Relaxed structures from a DFT study of these cases:
- N on O's site with added H near the interface of amorphous SiO2 on amorphous InGaZnO4
- N on O's site near the interface of amorphous SiO2 on amorphous InGaZnO4

They can include metastable forms and reference structures, such as a clean host or a free molecule. Learned potentials proposed many of the starting structures, and made any amorphous part.

A periodic cell (Ga20HIn20NO149Si35Zn20, charge +2), relaxed in r2SCAN:
246
Lattice="11 0 0 0 11 0 0 0 26.3236" pbc="T T T"
Si 9.334 10.126 0.108
O 4.023 7.065 0.206
O 7.637 10.021 0.221
O 9.811 0.594 0.378
O 6.89 2.034 0.4
O 1.354 7.62 0.441
Zn 0.458 5.786 0.521
O 4.805 3.764 0.624
Zn 8.962 2.199 0.678
O 2.183 2.596 0.709
O 9.51 6.168 0.718
Ga 6.372 0.348 0.821
O 2.27 10.565 0.795
N 5.192 7.831 0.86
O 10.064 9.134 1.19
In 5.538 5.677 1.275
In 9.006 7.543 2.009
Ga 0.874 8.748 1.971
Zn 2.726 3.934 2.059
In 1.927 1.045 2.214
O 8.937 3.386 2.169
O 0.869 4.817 2.202
Zn 4.586 9.178 2.474
O 6.053 10.737 2.476
O 3.968 5.282 2.722
O 2.555 8.382 2.835
Ga 10.578 3.63 2.919
O 6.6 5.543 3.138
O 0.747 10.287 3.126
O 0.312 1.99 3.167
O 5.86 2.673 3.179
O 10.813 7.496 3.181
O 3.554 10.803 3.297
O 8.018 8.53 3.438
O 3.005 2.512 3.476
Zn 7.762 2.587 3.46
Ga 5.267 4.308 3.722
Zn 3.496 6.929 3.757
Zn 7.488 10.324 3.777
Zn 0.66 5.901 4.031
O 8.527 0.908 4.146
In 5.062 0.991 4.081
O 4.997 8.154 4.23
Ga 2.252 9.82 4.153
Zn 6.645 7.207 4.28
In 10.617 0.623 4.598
O 10.302 4.491 4.58
In 9.695 8.117 4.947
O 2.301 6.09 5.016
Ga 2.575 2.137 5.236
O 6.304 10.751 5.314
O 1.702 0.509 5.393
O 8.181 6.781 5.35
O 7.26 3.125 5.476
O 4.794 4.593 5.468
In 8.353 4.833 5.661
O 2.469 8.954 5.71
O 10.069 9.929 5.697
O 4.287 1.808 5.905
Zn 5.176 9.166 6.006
O 0.043 7.005 6.159
In 7.943 1.158 6.318
O 10.091 1.855 6.279
O 1.902 3.503 6.328
Ga 3.17 4.952 6.339
Zn 10.915 3.628 6.385
Ga 1.812 7.464 6.546
Ga 5.642 3.468 6.759
O 6.238 7.929 7.132
In 2.073 10.421 7.291
O 9.562 4.815 7.368
O 2.941 6.346 7.482
O 4.261 10.072 7.508
O 6.194 1.803 7.558
O 6.731 4.843 7.598
Ga 4.586 0.876 7.703
Zn 9.981 9.887 7.657
Ga 10.162 6.58 7.761
O 8.068 10.623 7.789
O 4.061 3.885 7.906
Ga 7.483 8.874 8.041
O 9.2 8.102 8.08
O 2.811 1.222 8.198
O 1.526 8.554 8.212
Zn 10.405 1.635 8.329
O 0.347 10.966 8.401
O 8.562 2.226 8.455
Ga 2.451 2.989 8.464
Zn 5.782 6.578 8.472
Ga 7.963 3.974 8.724
O 0.603 3.205 8.766
O 0.434 6.086 8.964
Ga 6.973 1.332 9.341
In 2.349 6.943 9.466
O 4.386 7.586 9.541
O 5.149 0.619 9.621
Ga 10.809 4.549 9.781
O 6.91 8.971 9.792
In 4.828 9.551 9.848
O 6.651 3.196 9.92
Zn 4.884 4.026 9.935
O 8.978 4.926 9.954
Zn 0.94 9.612 9.995
O 3.169 2.988 10.256
O 6.299 6.013 10.44
O 3.519 5.498 10.617
O 2.876 10.096 10.73
O 10.349 10.351 10.828
O 7.726 0.661 10.884
In 3.125 1.092 11
O 1.414 7.997 11.126
In 8.415 9.626 11.063
Ga 7.953 5.83 11.276
O 9.767 2.547 11.407
O 0.573 4.921 11.41
Ga 4.805 6.68 11.366
Zn 2.4 4.212 11.575
O 8.977 7.297 11.706
Ga 10.577 0.918 11.822
In 7.72 2.591 11.843
O 1.274 1.624 11.966
O 4.794 8.48 12.048
O 5.679 2.51 12.348
In 0.179 6.891 12.39
O 7.627 4.596 12.601
Zn 10.534 3.837 12.666
In 2.711 8.921 12.757
O 7.63 9.462 12.979
O 3.589 1.089 13.069
O 4.603 5.698 13.103
O 9.925 0.059 13.391
O 2.217 6.844 13.4
Si 5.098 1.517 13.533
O 2.496 4.14 13.501
O 5.931 0.12 13.608
Zn 8.549 7.857 13.632
Ga 5.774 9.174 13.552
O 10.22 5.516 13.668
O 10.448 8.402 13.709
O 1.388 10.2 13.744
Zn 7.904 0.19 13.908
In 5.981 4.184 13.934
Si 3.145 5.605 13.917
In 1.895 2.011 14.017
O 8.214 2.106 14.05
Si 10.855 9.912 14.136
O 10.854 2.684 14.164
O 6.591 7.683 14.399
O 4.072 9.202 14.501
O 5.109 2.492 14.796
Si 9.466 2.572 15.005
Si 9.759 5.476 15.216
O 8.644 6.668 15.421
O 3.443 5.657 15.504
O 9.098 4.05 15.567
O 6.386 5.245 15.583
Si 6.981 6.7 15.637
O 10.401 10.072 15.705
O 2.067 2.01 16.003
O 0.041 5.737 16.144
Si 4.047 9.694 16.063
O 5.377 10.606 16.21
O 9.734 1.59 16.254
O 7.907 10.806 16.348
O 2.736 10.514 16.499
Si 9.515 0.04 16.641
Si 3.59 5.113 17.025
O 4.392 3.736 17.075
O 6.646 7.388 17.057
O 4.233 8.474 17.09
Si 6.519 0.199 17.158
Si 2.455 0.988 17.157
O 6.317 1.787 17.368
O 2.087 4.936 17.63
Si 0.597 5.555 17.635
Si 4.963 2.512 17.926
Si 5.25 7.498 17.872
O 3.791 1.399 18.005
O 4.431 6.119 17.986
O 9.867 10.811 18.192
O 1.268 0.885 18.26
O 0.639 7.048 18.274
O 10.581 4.63 18.507
O 6.517 10.499 18.616
Si 10.893 0.731 19.064
O 10.111 2.131 19.313
O 5.723 8.082 19.324
O 5.367 3.067 19.412
O 2.664 8.248 19.562
Si 1.265 7.437 19.693
Si 10.33 3.654 19.764
Si 5.931 9.621 19.822
O 4.451 10.053 20.346
O 3.063 3.824 20.413
O 0.18 0.036 20.494
O 1.574 6.082 20.509
O 0.252 8.386 20.531
Si 4.652 3.811 20.632
O 9.069 4.182 20.691
O 0.588 3.667 20.761
O 5.058 5.378 20.807
Si 3.384 8.95 20.837
Si 1.83 4.607 21.077
O 6.888 9.807 21.112
Si 0.641 9.748 21.332
O 4.061 7.763 21.744
O 2.229 9.716 21.674
O 4.975 3.062 22.032
Si 4.976 6.463 21.985
O 6.527 6.914 22.171
Si 8.826 3.981 22.266
O 7.551 3.066 22.563
Si 6.854 10.408 22.619
O 2.049 4.809 22.67
O 6.129 0.841 22.757
O 10.898 9.75 22.76
O 8.897 8.031 22.938
Si 6.115 2.431 22.964
O 10.167 3.457 22.983
O 8.414 10.635 23.039
O 8.519 5.422 23.112
Si 7.8 6.906 23.089
O 4.468 5.717 23.375
Si 9.479 9.493 23.421
O 6.178 9.33 23.607
Si 2.998 5.188 23.904
O 5.778 2.813 24.506
Si 10.658 3.419 24.525
O 0.862 2.393 24.726
O 2.396 6.482 24.714
O 7.281 6.941 24.721
O 3.042 3.854 24.838
H 6.619 6.233 24.882
O 3.046 1.051 25.049
O 9.663 9.416 25.014
O 10.975 4.93 25.108
O 3.097 9.135 25.186
O 9.258 3.111 25.325
Si 2.333 2.487 25.415
In 8.798 5.165 25.463
In 6.04 8.887 25.526
Si 2.655 7.671 25.778
Si 3.272 10.656 25.871
Si 6.025 3.275 26.031
O 6.865 4.723 26.041
O 4.906 10.668 26.192

A periodic cell (Ga20HIn20NO149Si35Zn20, charge +1, net moment 1 μB), relaxed in r2SCAN:
246
Lattice="11 0 0 0 11 0 0 0 26.3236" pbc="T T T"
Si 9.357 10.106 0.126
O 7.668 10.086 0.198
O 9.904 0.554 0.422
O 6.839 1.985 0.408
O 1.533 7.559 0.503
O 4.782 3.788 0.551
Zn 0.55 5.813 0.583
Zn 8.953 2.109 0.687
O 2.229 2.624 0.75
Ga 6.339 0.272 0.772
O 2.233 10.561 0.824
In 5.36 5.789 0.935
O 9.644 6.068 0.958
N 6.806 7.367 0.987
O 10.024 9.064 1.201
In 8.745 7.57 1.985
Ga 0.88 8.729 1.968
Zn 2.892 3.969 2.111
In 1.89 1.079 2.204
O 8.992 3.317 2.173
O 1.017 4.8 2.245
O 6.023 10.817 2.494
O 4.246 5.414 2.682
Zn 4.556 9.45 2.777
Ga 10.636 3.673 2.895
O 2.639 8.496 2.868
O 10.857 7.498 3.125
O 0.712 10.301 3.126
O 5.96 2.871 3.163
O 0.369 2.044 3.267
O 3.481 10.98 3.379
Zn 7.827 2.544 3.501
O 3.082 2.575 3.489
O 8.125 8.58 3.706
Ga 5.518 4.535 3.804
Zn 3.607 7.022 3.757
O 6.98 5.65 3.935
Zn 7.372 10.322 3.892
In 5.016 1.246 4.047
Zn 0.708 5.951 4.024
O 8.523 0.866 4.229
O 5.104 8.224 4.227
Ga 2.189 9.915 4.198
O 10.297 4.552 4.535
In 10.611 0.656 4.657
O 2.387 6.154 4.943
Zn 6.794 7.426 4.9
In 9.896 8.234 4.868
Ga 2.545 2.241 5.232
O 6.109 10.888 5.283
O 1.72 0.597 5.407
O 4.735 4.605 5.464
In 8.329 4.964 5.454
O 7.251 3.153 5.565
O 2.647 9.037 5.716
O 10.618 9.88 5.777
O 4.251 1.928 5.948
O 8.551 6.984 5.887
Zn 4.986 9.324 5.987
O 0.171 7.015 6.103
O 10.09 1.884 6.319
O 1.837 3.6 6.295
Ga 3.132 5.014 6.306
In 7.917 1.271 6.387
Zn 10.844 3.678 6.375
Ga 1.871 7.566 6.536
Ga 5.593 3.512 6.753
O 6.182 7.953 6.935
O 9.434 4.793 7.311
In 1.976 10.51 7.279
O 3.005 6.429 7.449
O 8.171 10.48 7.392
Ga 10.001 6.634 7.539
O 6.122 1.836 7.629
O 6.597 4.919 7.633
O 4.216 10.156 7.595
Ga 4.494 0.972 7.705
Zn 10.034 9.848 7.66
O 3.986 3.937 7.918
Ga 7.502 8.833 7.878
O 2.724 1.296 8.19
O 1.534 8.634 8.178
O 9.207 8.139 8.288
Zn 10.345 1.678 8.374
Zn 5.645 6.61 8.368
O 0.303 0.019 8.485
O 8.474 2.232 8.457
Ga 2.38 3.061 8.477
Ga 7.937 4.037 8.628
O 0.539 3.268 8.755
O 0.359 6.158 8.786
Ga 6.795 1.483 9.433
In 2.273 6.979 9.414
O 4.341 7.634 9.49
O 6.835 9.115 9.586
O 5.008 0.725 9.7
Ga 10.758 4.685 9.681
In 4.75 9.613 9.767
O 6.606 3.314 9.934
Zn 4.822 4.12 9.871
O 8.926 4.92 9.934
Zn 0.906 9.662 10.008
O 3.116 3.044 10.26
O 6.26 6.1 10.421
O 3.458 5.568 10.587
O 2.824 10.127 10.736
O 7.655 0.703 10.853
In 8.345 9.633 10.916
O 10.292 10.343 10.862
In 3.12 1.133 10.993
O 1.369 8.012 11.092
Ga 7.904 5.852 11.23
O 0.519 4.983 11.336
Ga 4.762 6.735 11.322
O 9.752 2.53 11.418
Zn 2.345 4.276 11.544
O 8.943 7.308 11.664
Ga 10.558 0.909 11.837
In 7.725 2.652 11.839
O 1.254 1.618 11.971
O 4.757 8.514 12.02
O 5.689 2.507 12.349
In 0.125 6.915 12.359
Zn 10.554 3.844 12.622
O 7.59 4.645 12.59
In 2.686 8.936 12.724
O 7.57 9.485 12.842
O 3.583 1.106 13.066
O 4.556 5.727 13.073
O 9.909 0.067 13.417
O 2.175 6.872 13.39
Si 5.09 1.534 13.538
O 2.442 4.171 13.47
Ga 5.75 9.198 13.516
Zn 8.501 7.898 13.557
O 5.917 0.135 13.66
O 10.221 5.508 13.652
O 10.395 8.403 13.695
O 1.36 10.178 13.734
Zn 7.896 0.203 13.775
In 5.936 4.221 13.898
Si 3.104 5.629 13.896
In 1.885 2.035 14.005
O 8.2 2.108 14.022
O 10.841 2.694 14.149
Si 10.83 9.899 14.136
O 6.622 7.737 14.378
O 4.069 9.2 14.486
O 5.074 2.533 14.783
Si 9.45 2.559 14.985
Si 9.744 5.464 15.196
O 8.638 6.659 15.409
O 9.075 4.038 15.547
O 6.347 5.29 15.54
O 3.415 5.645 15.484
Si 6.983 6.727 15.611
O 10.396 10.043 15.707
O 2.06 2.009 15.991
O 0.02 5.702 16.143
Si 4.043 9.668 16.054
O 9.711 1.56 16.226
O 5.386 10.544 16.262
O 7.905 10.753 16.413
O 2.74 10.511 16.464
Si 9.507 0.012 16.641
Si 3.583 5.098 17.004
O 6.626 7.41 17.028
Si 2.464 0.979 17.132
O 4.392 3.725 17.053
O 4.179 8.43 17.069
Si 6.522 0.16 17.204
O 6.318 1.758 17.349
O 2.084 4.918 17.618
Si 0.582 5.514 17.632
Si 4.971 2.5 17.9
Si 5.23 7.487 17.85
O 3.797 1.39 17.981
O 4.436 6.093 17.967
O 1.293 0.851 18.243
O 9.901 10.759 18.179
O 0.606 7.002 18.283
O 10.589 4.568 18.508
O 6.51 10.514 18.693
Si 10.925 0.671 19.049
O 10.134 2.062 19.284
O 5.704 8.069 19.299
O 5.385 3.056 19.379
O 2.639 8.178 19.575
Si 1.232 7.383 19.706
Si 10.356 3.574 19.758
Si 5.9 9.59 19.86
O 4.401 10.01 20.334
O 3.11 3.833 20.422
O 1.525 6.024 20.516
O 0.225 8.337 20.544
O 0.227 10.983 20.476
Si 4.702 3.787 20.625
O 0.633 3.575 20.735
O 9.096 4.043 20.696
O 5.147 5.341 20.811
Si 3.37 8.881 20.845
Si 1.837 4.556 21.077
O 6.793 9.693 21.202
Si 0.634 9.696 21.344
O 4.092 7.705 21.727
O 2.216 9.624 21.701
O 5.034 2.992 21.993
Si 5.024 6.419 21.997
O 6.557 6.889 22.229
Si 8.862 3.871 22.28
O 7.596 2.936 22.596
O 2.033 4.755 22.67
Si 6.797 10.291 22.72
O 6.09 0.743 22.795
O 10.874 9.749 22.755
O 8.946 7.966 22.941
Si 6.133 2.338 22.962
O 10.207 3.362 23.014
O 8.579 5.335 23.006
Si 7.885 6.797 23.077
O 8.371 10.547 23.065
O 4.468 5.648 23.35
Si 9.473 9.44 23.44
O 6.161 9.257 23.776
Si 2.991 5.159 23.89
O 5.746 2.729 24.491
Si 10.682 3.381 24.563
O 2.405 6.462 24.681
O 7.426 6.784 24.71
O 0.894 2.354 24.784
O 3.048 3.834 24.835
H 6.805 6.035 24.87
O 9.689 9.393 25.028
O 3.138 1.046 25.143
O 2.885 9.187 25.089
O 10.999 4.89 25.158
O 9.286 3.071 25.372
Si 2.37 2.473 25.458
In 8.879 5.118 25.709
Si 2.75 7.673 25.713
In 6.097 8.633 25.684
Si 3.233 10.586 25.89
Si 6.02 3.225 25.998
O 6.892 4.63 25.959
O 4.276 7.361 26.264
O 4.859 10.396 26.307

A periodic cell (Ga20HIn20NO149Si35Zn20, charge +1, net moment 1 μB), relaxed in r2SCAN:
246
Lattice="11 0 0 0 11 0 0 0 26.3236" pbc="T T T"
O 7.652 10.147 0.072
Si 9.333 10.131 0.115
O 6.753 1.981 0.38
O 1.087 7.578 0.363
O 9.866 0.566 0.496
O 4.651 3.765 0.504
Zn 8.871 2.146 0.614
Zn 0.331 5.694 0.627
Ga 6.266 0.258 0.685
O 2.202 2.492 0.708
O 3.659 7.322 0.651
O 2.189 10.451 0.76
In 5.299 5.759 0.913
N 6.573 7.454 0.94
O 9.424 5.958 0.989
O 9.817 9.037 1.24
H 3.266 7.702 1.529
Zn 2.955 3.822 2.004
In 8.554 7.47 2.001
Ga 0.616 8.596 1.956
In 1.877 0.931 2.153
O 9.015 3.187 2.227
O 1.011 4.711 2.221
O 6.211 10.917 2.456
O 4.268 5.273 2.688
O 2.405 8.14 2.767
Ga 10.665 3.553 2.894
O 10.669 7.366 3.12
O 0.712 10.158 3.114
O 5.991 2.812 3.19
Zn 5.09 9.478 3.169
O 3.548 10.731 3.213
O 0.425 1.938 3.276
O 3.114 2.412 3.439
Zn 7.839 2.437 3.516
Zn 3.559 6.833 3.726
O 8.043 8.524 3.744
Ga 5.582 4.488 3.799
O 7.054 5.598 3.894
In 4.955 1.186 3.956
Zn 0.689 5.887 3.975
Ga 2.282 9.634 3.989
Zn 7.483 10.335 3.983
O 5.065 7.925 4.222
O 8.571 0.837 4.386
O 10.35 4.445 4.545
In 10.706 0.578 4.692
In 9.855 8.191 4.874
O 2.344 6.044 4.958
Zn 6.787 7.322 4.972
O 5.824 10.536 5.013
Ga 2.582 2.173 5.219
O 1.8 0.524 5.362
In 8.411 4.908 5.404
O 4.793 4.579 5.46
O 7.307 3.126 5.598
O 2.698 8.929 5.624
O 10.677 9.799 5.783
O 4.319 1.882 5.912
O 8.55 6.919 5.918
Zn 4.845 9.129 6.039
O 0.156 6.97 6.082
O 1.901 3.533 6.297
Ga 3.183 4.959 6.307
O 10.239 1.834 6.378
Zn 10.915 3.659 6.406
In 8.114 1.357 6.506
Ga 1.87 7.49 6.496
Ga 5.646 3.464 6.741
O 6.174 7.894 6.955
O 8.183 10.406 7.208
In 1.98 10.458 7.205
O 9.463 4.75 7.31
O 3.036 6.388 7.432
Ga 9.996 6.608 7.531
O 6.178 1.748 7.615
Zn 10.043 9.802 7.647
O 4.199 10.11 7.614
Ga 4.509 0.924 7.666
O 6.615 4.879 7.65
O 4.037 3.884 7.904
Ga 7.495 8.825 7.857
O 2.733 1.26 8.134
O 1.561 8.592 8.107
O 9.195 8.116 8.285
Zn 5.674 6.562 8.393
Zn 10.44 1.654 8.457
O 8.546 2.219 8.495
Ga 2.419 3.021 8.451
O 0.326 10.954 8.482
Ga 7.974 4.029 8.632
O 0.583 3.266 8.759
O 0.376 6.152 8.765
In 2.295 6.975 9.387
Ga 6.762 1.468 9.456
O 4.359 7.627 9.489
O 6.854 9.189 9.556
O 4.989 0.724 9.694
Ga 10.79 4.687 9.675
In 4.751 9.608 9.777
O 6.626 3.303 9.921
Zn 4.837 4.099 9.858
O 8.955 4.923 9.934
Zn 0.921 9.672 10.008
O 3.129 3.031 10.243
O 6.298 6.126 10.415
O 3.494 5.554 10.565
O 2.832 10.127 10.753
O 7.658 0.709 10.855
In 8.36 9.646 10.923
O 10.305 10.366 10.87
In 3.136 1.133 11.004
O 1.381 8.015 11.058
Ga 7.938 5.866 11.226
O 0.547 4.994 11.328
Ga 4.783 6.738 11.314
O 9.774 2.534 11.412
Zn 2.37 4.278 11.527
O 8.966 7.332 11.656
In 7.748 2.656 11.839
Ga 10.578 0.919 11.863
O 1.275 1.629 11.974
O 4.781 8.528 12.01
O 5.705 2.529 12.334
In 0.148 6.937 12.347
Zn 10.566 3.866 12.609
O 7.62 4.654 12.579
In 2.708 8.956 12.729
O 7.598 9.502 12.851
O 3.605 1.128 13.07
O 4.586 5.746 13.059
O 9.928 0.081 13.438
O 2.205 6.894 13.363
Si 5.116 1.556 13.529
O 2.473 4.197 13.456
Ga 5.771 9.216 13.511
O 5.943 0.156 13.63
O 10.248 5.532 13.64
Zn 8.526 7.913 13.558
O 10.421 8.417 13.7
O 1.378 10.19 13.745
Zn 7.917 0.216 13.814
In 5.968 4.242 13.896
Si 3.133 5.655 13.882
In 1.91 2.072 14
O 8.225 2.132 14.022
O 10.864 2.719 14.131
Si 10.85 9.911 14.157
O 6.63 7.748 14.363
O 4.092 9.232 14.487
O 5.117 2.551 14.775
Si 9.48 2.589 14.979
Si 9.774 5.498 15.188
O 8.657 6.686 15.385
O 9.112 4.069 15.539
O 6.374 5.31 15.538
O 3.443 5.692 15.467
Si 7.003 6.751 15.602
O 10.406 10.06 15.727
O 2.106 2.067 15.978
O 0.045 5.76 16.133
Si 4.072 9.726 16.052
O 9.756 1.593 16.217
O 5.403 10.629 16.223
O 7.923 10.82 16.402
O 2.764 10.562 16.463
Si 9.53 0.053 16.652
O 4.402 3.772 17.034
Si 3.609 5.155 16.994
O 6.662 7.447 17.014
Si 2.487 1.035 17.125
O 4.236 8.505 17.084
Si 6.531 0.226 17.189
O 6.33 1.822 17.364
O 2.111 4.996 17.608
Si 0.61 5.591 17.626
Si 4.979 2.564 17.908
O 4.473 6.146 17.949
Si 5.276 7.536 17.852
O 3.811 1.445 17.988
O 1.292 0.93 18.21
O 9.914 10.83 18.197
O 0.638 7.086 18.261
O 10.624 4.645 18.504
O 6.5 10.551 18.657
Si 10.941 0.766 19.049
O 10.139 2.152 19.273
O 5.765 8.101 19.3
O 5.368 3.147 19.38
O 2.679 8.177 19.607
Si 1.22 7.472 19.704
Si 10.385 3.66 19.761
Si 5.944 9.628 19.851
O 3.136 4.086 20.411
O 4.45 10.008 20.366
O 0.294 0.118 20.481
O 0.235 8.494 20.48
Si 4.716 3.904 20.631
O 1.378 6.122 20.565
O 0.676 3.618 20.724
O 9.139 4.174 20.69
O 5.29 5.405 20.87
Si 3.408 8.886 20.877
Si 1.812 4.674 21.096
O 6.89 9.797 21.146
Si 0.678 9.809 21.331
O 2.254 9.67 21.698
O 4.103 7.706 21.771
O 4.956 3.049 21.983
Si 5.072 6.449 22.081
Si 8.857 4.008 22.269
O 6.558 6.982 22.402
O 7.535 3.135 22.529
O 6.159 0.87 22.697
O 1.989 4.851 22.693
O 10.925 9.871 22.745
Si 6.854 10.416 22.655
O 8.989 8.102 22.809
Si 6.118 2.455 22.921
O 10.166 3.417 23.008
O 8.625 5.457 23.04
O 8.409 10.65 23.087
Si 7.944 6.943 23.183
O 4.451 5.622 23.375
Si 9.521 9.528 23.413
O 6.119 9.417 23.678
Si 2.995 5.09 23.916
O 5.746 2.808 24.461
Si 10.587 3.424 24.576
O 2.998 3.691 24.747
O 0.765 2.35 24.815
O 7.692 7.027 24.795
O 2.508 6.329 24.869
O 9.745 9.467 25.012
O 3.021 0.925 25.062
O 2.879 9.031 25.101
O 10.916 4.926 25.16
O 9.159 3.153 25.34
Si 2.283 2.364 25.404
In 8.699 5.267 25.543
In 6.405 8.656 25.492
Si 2.47 7.625 25.82
Si 3.215 10.486 25.848
Si 5.956 3.242 25.998
O 6.822 4.625 26.13
O 4.842 10.344 26.227

A periodic cell (Ga20HIn20NO149Si35Zn20, charge +1, net moment 1 μB), relaxed in r2SCAN:
246
Lattice="11 0 0 0 11 0 0 0 26.3236" pbc="T T T"
Si 9.492 10.109 0.133
O 7.731 10.034 0.331
O 9.872 0.596 0.424
O 6.739 1.887 0.371
O 1.529 7.453 0.534
Zn 8.88 2.172 0.624
O 4.681 3.775 0.566
Zn 0.483 5.704 0.569
Ga 6.193 0.211 0.742
O 2.196 2.506 0.717
H 7.45 9.15 0.733
O 2.135 10.433 0.808
O 9.579 5.975 0.938
In 5.495 5.805 0.981
N 6.808 7.591 0.999
O 10.097 9.036 1.185
Zn 3.021 3.883 1.983
In 8.845 7.478 2.032
Ga 0.961 8.698 1.952
In 1.896 1.011 2.197
O 9.042 3.215 2.216
O 1.067 4.723 2.212
O 6.041 10.732 2.469
O 4.336 5.401 2.677
Zn 4.591 9.38 2.788
Ga 10.691 3.605 2.889
O 2.693 8.448 2.869
O 10.902 7.454 3.113
O 0.74 10.243 3.147
O 6.004 2.822 3.157
O 0.443 1.999 3.327
O 3.501 10.938 3.327
O 3.138 2.541 3.45
Zn 7.865 2.479 3.527
O 8.192 8.559 3.689
Ga 5.577 4.493 3.801
Zn 3.66 6.966 3.761
O 7.042 5.619 3.894
Zn 7.389 10.279 3.907
In 5.024 1.21 4.034
Zn 0.776 5.89 3.968
O 5.152 8.168 4.238
Ga 2.232 9.883 4.204
O 8.553 0.805 4.274
O 10.356 4.517 4.52
In 10.648 0.613 4.687
O 2.419 6.125 4.941
Zn 6.841 7.392 4.898
In 9.957 8.206 4.87
Ga 2.569 2.227 5.191
O 6.096 10.839 5.258
O 1.779 0.562 5.401
In 8.396 4.936 5.416
O 4.783 4.591 5.455
O 7.295 3.138 5.562
O 2.708 9.002 5.714
O 10.694 9.837 5.8
O 4.275 1.914 5.932
O 8.584 6.958 5.862
Zn 4.998 9.282 5.995
O 0.205 6.981 6.107
O 10.135 1.863 6.332
O 1.875 3.575 6.278
Ga 3.174 4.989 6.303
In 7.964 1.265 6.409
Zn 10.886 3.66 6.377
Ga 1.905 7.537 6.529
Ga 5.631 3.5 6.75
O 6.211 7.93 6.942
O 9.462 4.773 7.299
In 2.008 10.488 7.278
O 3.042 6.406 7.448
O 8.215 10.447 7.361
Ga 10.032 6.609 7.54
O 6.152 1.816 7.621
O 6.618 4.905 7.638
O 4.243 10.146 7.602
Ga 4.514 0.963 7.688
Zn 10.072 9.81 7.671
O 4.015 3.917 7.908
Ga 7.526 8.82 7.88
O 2.747 1.282 8.188
O 1.558 8.613 8.164
O 9.226 8.108 8.283
Zn 10.377 1.66 8.386
Zn 5.661 6.602 8.373
O 8.501 2.219 8.461
Ga 2.405 3.047 8.467
O 0.333 10.998 8.488
Ga 7.965 4.03 8.62
O 0.563 3.258 8.748
O 0.388 6.138 8.786
Ga 6.805 1.48 9.442
In 2.293 6.977 9.412
O 4.357 7.64 9.495
O 6.859 9.132 9.583
O 5.024 0.728 9.7
Ga 10.782 4.67 9.686
In 4.769 9.618 9.773
O 6.627 3.314 9.928
Zn 4.842 4.12 9.869
O 8.947 4.926 9.925
Zn 0.926 9.672 10.018
O 3.132 3.049 10.254
O 6.274 6.107 10.416
O 3.48 5.569 10.585
O 2.839 10.134 10.744
O 7.67 0.71 10.866
In 8.36 9.637 10.927
O 10.302 10.358 10.857
In 3.136 1.141 10.992
O 1.38 8.018 11.085
Ga 7.921 5.862 11.219
O 0.537 4.988 11.339
Ga 4.776 6.744 11.325
O 9.764 2.548 11.409
Zn 2.365 4.282 11.543
O 8.95 7.325 11.658
Ga 10.566 0.924 11.831
In 7.735 2.669 11.837
O 1.265 1.628 11.964
O 4.766 8.524 12.029
O 5.696 2.527 12.345
In 0.135 6.929 12.354
Zn 10.561 3.86 12.622
O 7.6 4.662 12.584
In 2.692 8.951 12.733
O 7.575 9.492 12.848
O 3.592 1.127 13.066
O 4.566 5.744 13.076
O 9.912 0.084 13.408
O 2.183 6.887 13.387
Si 5.1 1.556 13.537
O 2.454 4.189 13.469
Ga 5.751 9.216 13.528
O 5.923 0.153 13.647
O 10.218 5.527 13.642
Zn 8.503 7.905 13.56
O 10.398 8.417 13.686
O 1.359 10.192 13.742
Zn 7.901 0.221 13.756
In 5.951 4.242 13.902
Si 3.113 5.647 13.898
In 1.89 2.053 13.996
O 8.205 2.126 14.014
O 10.845 2.709 14.144
Si 10.826 9.914 14.135
O 6.618 7.761 14.392
O 4.064 9.228 14.499
O 5.093 2.553 14.782
Si 9.454 2.576 14.979
Si 9.745 5.484 15.189
O 8.638 6.678 15.405
O 9.08 4.056 15.538
O 6.35 5.312 15.547
O 3.42 5.673 15.486
Si 6.983 6.75 15.622
O 10.365 10.054 15.7
O 2.089 2.05 15.976
O 0.026 5.728 16.126
Si 4.035 9.712 16.066
O 9.709 1.575 16.218
O 5.366 10.611 16.248
O 7.886 10.785 16.432
O 2.726 10.544 16.486
Si 9.492 0.03 16.641
Si 3.582 5.137 17.011
O 6.633 7.433 17.042
Si 2.456 1.025 17.134
O 4.387 3.761 17.065
O 4.199 8.485 17.092
Si 6.499 0.204 17.209
O 6.307 1.802 17.368
O 2.081 4.968 17.621
Si 0.571 5.542 17.623
Si 4.959 2.539 17.921
Si 5.239 7.524 17.867
O 3.782 1.43 17.998
O 4.436 6.134 17.97
O 1.256 0.946 18.219
O 9.9 10.784 18.176
O 0.567 7.025 18.285
O 10.577 4.578 18.476
O 6.45 10.549 18.692
Si 10.9 0.731 19.038
O 10.059 2.095 19.28
O 5.71 8.099 19.321
O 5.368 3.093 19.402
O 2.6 8.152 19.605
Si 10.33 3.607 19.741
Si 1.163 7.406 19.721
Si 5.863 9.629 19.872
O 3.11 3.985 20.381
O 4.353 10.001 20.352
O 0.245 0.051 20.458
O 0.167 8.406 20.514
Si 4.69 3.856 20.633
O 1.378 6.052 20.568
O 0.639 3.544 20.676
O 9.11 4.157 20.689
O 5.217 5.381 20.838
Si 3.327 8.868 20.869
Si 1.786 4.58 21.061
O 6.762 9.806 21.204
Si 0.597 9.749 21.326
O 2.17 9.623 21.715
O 4.042 7.696 21.758
O 4.948 3.049 22.014
Si 4.998 6.426 22.044
Si 8.828 3.975 22.267
O 6.483 6.963 22.375
O 7.534 3.057 22.516
O 1.963 4.694 22.66
O 10.808 9.839 22.719
Si 6.739 10.395 22.723
O 6.069 0.86 22.83
O 8.893 8.04 22.885
Si 6.099 2.458 22.969
O 10.154 3.408 22.994
O 8.549 5.411 23.058
O 8.3 10.601 23.142
Si 7.832 6.882 23.214
O 4.386 5.609 23.342
Si 9.425 9.486 23.42
O 6.004 9.396 23.745
Si 2.936 5.056 23.877
O 5.784 2.902 24.502
Si 10.582 3.409 24.559
O 2.329 6.332 24.703
O 0.76 2.335 24.806
O 2.99 3.699 24.782
O 7.486 6.914 24.813
O 9.709 9.443 25.01
O 2.999 0.914 25.105
O 10.923 4.905 25.141
O 2.847 9.049 25.082
O 9.154 3.142 25.325
Si 2.267 2.37 25.419
In 5.888 8.362 25.428
In 8.723 5.262 25.561
Si 2.7 7.537 25.713
Si 3.146 10.469 25.871
Si 5.968 3.228 26.072
O 4.251 7.21 26.212
O 6.925 4.544 26.314
O 4.776 10.286 26.29
